Computed values

- montroydite (HgO): PBEsol0 calculated E_g^dir 3.367 eV